| Compound | Symmetry | System | Functional | Mean atomic volume [A^3/atom] |
|---|---|---|---|---|
| CoAuSi2 | Pmn21 | -2.4% uniaxial strain along [100] | PBE | 14.2 |